amorphous SiO2 with 4.1 OH per nm², reaction [C2H3O2]* + HfCp(NMe2)3 → NMe2* + [C2H3O2]Hf(C5H5)(NMe2)2 (HfCp(NMe2)3 = (cyclopentadienyl)tris(dimethylamido)hafnium) at a full inhibitor layer of acetic acid (bound by AcOH + OH* → C2H3O2* + H2O; 3.4 per nm²), less one molecule per cell,, 1.45 nm² cell, gas at 10 Pa by transition-state theory on rev-vdW-DF2//r2SCAN+rVV10 (remark: not checked against measurements; an unconfirmed saddle; one patch of a glass that a learned potential made; the separated products may be too high; the slab has a lower form; with estimated vibrations) => log10(r_net / s⁻¹) per site at 150 °C, competing reactions neglected -11.2, log10(r_net / s⁻¹) per site at 250 °C, competing reactions neglected -10.0, log10(r_net / s⁻¹) per site at 350 °C, competing reactions neglected -9.2
amorphous Si3N4 surface with 4.3 NH2 nm⁻² and 4.3 NH nm⁻², reaction C5H7O2* + H* → Hacac at a full inhibitor layer of acetylacetone (enol) (bound by Hacac + NH2* → C5H7O2* + NH3; 3.4 per nm²), 1.16 nm² cell by transition-state theory on optB88-vdW//r2SCAN+rVV10 (remark: r2SCAN+rVV10 missed its lab check on layers' densities and losses; a higher saddle may lie on the way; from a constrained structure, not a true saddle; its edge-sharing tetrahedra may be unusually reactive; one patch of a glass that a learned potential made; the loss may only thin the layer; the product isn't quite the equation's; the slab has a lower form; with estimated vibrations) => log10(r_net / s⁻¹) per site at 150 °C, competing reactions neglected -31.8, log10(r_net / s⁻¹) per site at 250 °C, competing reactions neglected -23.2, log10(r_net / s⁻¹) per site at 350 °C, competing reactions neglected -17.3, log10(r_net / s⁻¹) per site at 450 °C, competing reactions neglected -13.0
Ru (0001), bare, reaction Hf(OtBu)4 → Hf(OtBu)3* + OtBu* (Hf(OtBu)4 = tetrakis(tert-butoxo)hafnium) at a full inhibitor layer of 3-hexyne (bound by hexyne → C6H9* + ½ H2; 3.2 per nm²), less one molecule per cell,, 1.57 nm² cell, gas at 10 Pa by transition-state theory on optB88-vdW//r2SCAN+rVV10 (remark: not checked against measurements; from a constrained structure, not a true saddle; the final products' energy is unknown; the inhibitors move aside, over an unknown barrier; with estimated vibrations) => log10(r_net / s⁻¹) per site at 150 °C, competing reactions neglected -31.0, log10(r_net / s⁻¹) per site at 250 °C, competing reactions neglected -26.1, log10(r_net / s⁻¹) per site at 350 °C, competing reactions neglected -22.7